Calculated properties

Q: What does GGA-PBEsol give for Mg3Pd4Al2 (space group P-3m1)?
A: The energy of formation is -0.72 eV/atom.